formula  symmetry  method  dip position in the reflection spectrum [nm]  R at the reflectance dip [%]
La2PdCu3  Pmm2  DFT (r2SCAN)  580  43
ZrRh  Cmcm  DFT (r2SCAN)  440  43